Calculations on the step in which adsorbed CH2CHCH2 and adsorbed O react to give adsorbed CH2CHCH and adsorbed OH on Mo(110) with r2SCAN+rVV10//rev-vdW-DF2 (remark: not checked against measurements) yield a ΔE_rxn (species adsorbed separately) of 0.76 eV.
With HSE06-D3(BJ)//r2SCAN+rVV10, we obtain for the reaction Si2H5* → SiH2* + SiH3* (decomposition of an adsorbed fragment; the group's SiH3 moves to a surface Si atom that is three or more bonds from its site, and its Si atom bonds to a surface Si atom that is two bonds from its site) at the two atoms of one dimer (Si-Si2H5 and Si-H) on clean Si(001)-(2×1) apart from the reaction site (A = 2.36 nm² per surface cell) (remark: not checked against measurements) a reaction energy into the product at the optimal site identified of -0.89 eV.